Simulation summary

## an isolated pair of neutral Sr atoms, lowest electronic state found, head-on collision, by centre-of-mass energy
scalar-relativistic PBE0 results
remark: not checked against measurements
r_min(E = 1 eV): 3.137 Å
r_min(E = 3 eV): 2.446 Å
r_min(E = 10 eV): 1.922 Å
r_min(E = 30 eV): 1.558 Å
r_min(E = 100 eV): 1.200 Å
r_min(E = 300 eV): 0.905 Å

## gaseous SeCl4⁺, doublet, in loosely held pieces, cation of: selenium tetrachloride
ωB97X-D3(BJ) results
shortest Se–Cl interatomic distance: 2.095 Å

## amorphous SiO2 with one OH group to six Si (modelled as Si36O75H6), reaction Si-OH + NH3 → Si-NH2 + H2O of one molecule with one Si-OH bond, at one 1.61 Å bond picked for a low transition state, with the attacked Si bonded to 4 O, and the leaving O to 1 H and 1 Si at an angle of 125° to the bond
PBE0-D3(BJ) on r2SCAN+rVV10 geometries results
remark: the glass is a bond-switching model
calculated supercell bandgap at the Γ point prior to insertion of the molecule: 8.08 eV
calculated Γ-point band gap of the supercell in the pre-reaction complex: 7.73 eV
calculated supercell bandgap at the Γ point in the transition state: 6.44 eV
calculated Eg(Γ) of the product cell: 6.47 eV

## hexagonal La2O3 in #164, oxygen divacancy (Va_{O}–Va_{O}), charge -3, spin 3/2, on the O site with 4 La at a mean 2.39 Å and the O site with 4 La at a mean 2.39 Å, about C2h symmetry, nucleus: O with 6 La at 2.66 to 2.77 Å, 2.77 Å from the atom with the most spin, mean of 2 alike
HSE results
remark: the ground state is unsure
isotropic part of the ¹⁷O hyperfine tensor: -1.34 MHz
anisotropic part b of the ¹⁷O hyperfine interaction (A∥ = a_iso + 2b): -0.29 MHz
¹⁷O NQCC: 0.62 MHz
asymmetry parameter of the electric-field-gradient (EFG) tensor: 0.03
site spin magnetisation (Voronoi-cell integration): 0.025 electrons
p-orbital spin population in the atom's PAW sphere: 0.002 electrons